Calculations on the (10-10) surface of Ga2AlSb3 (P63mc) (7.5 Å film) with HISS+SOC yield a calculated minimum direct band gap of 1.282 eV.
With HSE06, we obtain for a Ti8Nb(001) slab (I4/mmm) (6.0 Å thick film) a DOS near E_F (about ±0.2 eV) of 1.198 states/eV per atom.